Simulation summary

Within r2SCAN+rVV10, an isolated slab with 8 metal-atom layers built from bulk P42/nmc ZrO2 in the (100) orientation (orientation given for a 3.6 × 3.6 × 5.2 Å bulk cell, excess oxygen bound as peroxide, 3 O per 37 Å² cell on each surface) (remark: not checked against measurements; it may have no barrier to the lower form; only metastable) is found to have a deviation of the cation interplanar spacing d_1,2 from its bulk value (planes indexed from the surface, averaged over the two film surfaces) of 5.6 %, a deviation of the cation interplanar spacing d_2,3 from its bulk value (planes indexed from the surface, averaged over the two film surfaces) of -1.4 %, a deviation of the cation interplanar spacing d_3,4 from its bulk value (planes indexed from the surface, averaged over the two film surfaces) of 0.2 % and a deviation of the cation interplanar spacing d_4,5 from its bulk value (planes indexed from the surface, averaged over the two film surfaces) of 0.3 %.

a free-standing (100) film of 7 cation layers cut from polar orthorhombic (Pca21) HfO2 (polar axis c, bare) was studied in r2SCAN+rVV10 (remark: this method missed its lab check), where its deviation of the cation interplanar spacing d_1,2 from its bulk value (planes indexed from the surface, averaged over the two film surfaces) equals 1.4 %, its deviation of the cation interplanar spacing d_2,3 from its bulk value (planes indexed from the surface, averaged over the two film surfaces) equals 0.8 % and its deviation of the cation interplanar spacing d_3,4 from its bulk value (planes indexed from the surface, averaged over the two film surfaces) equals 0.4 %.

Within r2SCAN+rVV10, an isolated slab with 8 metal-atom layers built from bulk P42/nmc Hf0.5Zr0.5O2 in the (112) orientation (hkl relative to a 3.6 Å × 3.6 Å × 5.2 Å cell, alternating Hf and Zr cation planes, each surface covered with 2 H2O per 37 Å² cell) (remark: not checked against measurements; it may have no barrier to the lower form; only metastable) is found to have a deviation of the cation interplanar spacing d_1,2 from its bulk value (planes indexed from the surface, averaged over the two film surfaces) of -8.6 %, a deviation of the cation interplanar spacing d_2,3 from its bulk value (planes indexed from the surface, averaged over the two film surfaces) of 3.6 %, a deviation of the cation interplanar spacing d_3,4 from its bulk value (planes indexed from the surface, averaged over the two film surfaces) of 1.0 % and a deviation of the cation interplanar spacing d_4,5 from its bulk value (planes indexed from the surface, averaged over the two film surfaces) of -2.9 %.

a free-standing (11-20) film of 10 cation layers cut from wurtzite (P63mc) GaN (with 3 HF taken up on each face per 29 Å² cell) was studied in r2SCAN+rVV10 (remark: not checked against measurements; some molecules are loosely bound and turn easily; sensitive to the arrangement of H), where its deviation of the cation interplanar spacing d_1,2 from its bulk value (planes indexed from the higher-vacuum-level surface) equals 1.1 %, its deviation of the cation interplanar spacing d_2,3 from its bulk value (planes indexed from the higher-vacuum-level surface) equals -0.3 %, its deviation of the cation interplanar spacing d_3,4 from its bulk value (planes indexed from the higher-vacuum-level surface) equals -0.1 %, its deviation of the cation interplanar spacing d_4,5 from its bulk value (planes indexed from the higher-vacuum-level surface) equals -0.4 %, its deviation of the cation interplanar spacing d_5,6 from its bulk value (planes indexed from the higher-vacuum-level surface) equals 0.6 % and its deviation of the cation interplanar spacing d_6,7 from its bulk value (planes indexed from the higher-vacuum-level surface) equals -1.6 %.

Within r2SCAN+rVV10, a substrate-free film of 2 cation layers cut parallel to (0001) from a wurtzite-type AlN crystal (P63mc) (2×2 cell, with 1 × (N³⁻ added on the positive face and N³⁻ taken off on the negative face) per 33 Å² cell, faces named by its polarization as cut) (remark: not checked against measurements; the film left that phase as it relaxed, and what it became depends on the search; the phase may yet survive in DFT) is found to have a relaxation of the metal-layer spacing d_1,2 compared with the bulk crystal (first layer on the positive side of the polarization) of -3.0 %.

a free-standing (01-11) film of 8 cation layers cut from hexagonal (P-3m1) La2O3 (indexed with a = 3.9 Å, b = 3.9 Å, c = 6.1 Å, no adsorbates) was studied in r2SCAN+rVV10 (remark: this method missed its lab check), where its deviation of the cation interplanar spacing d_1,2 from its bulk value (planes indexed from the surface, averaged over the two film surfaces) equals -1.6 %, its deviation of the cation interplanar spacing d_2,3 from its bulk value (planes indexed from the surface, averaged over the two film surfaces) equals 0.8 %, its deviation of the cation interplanar spacing d_3,4 from its bulk value (planes indexed from the surface, averaged over the two film surfaces) equals -0.2 % and its deviation of the cation interplanar spacing d_4,5 from its bulk value (planes indexed from the surface, averaged over the two film surfaces) equals 0.1 %.

Within r2SCAN+rVV10, an unsupported ultrathin film of rutile-phase TiO2 (P42/mnm) consisting of 10 cation planes parallel to (001) (ε_xx = ε_yy = -2%, clean slab) (remark: this method missed its lab check) is found to have a deviation of the cation interplanar spacing d_1,2 from its bulk value (planes indexed from the higher-vacuum-level surface) of -45.1 %, a deviation of the cation interplanar spacing d_2,3 from its bulk value (planes indexed from the higher-vacuum-level surface) of 39.6 %, a deviation of the cation interplanar spacing d_3,4 from its bulk value (planes indexed from the higher-vacuum-level surface) of -28.2 %, a deviation of the cation interplanar spacing d_4,5 from its bulk value (planes indexed from the higher-vacuum-level surface) of 27.1 %, a deviation of the cation interplanar spacing d_5,6 from its bulk value (planes indexed from the higher-vacuum-level surface) of -23.9 % and a deviation of the cation interplanar spacing d_6,7 from its bulk value (planes indexed from the higher-vacuum-level surface) of 27.1 %.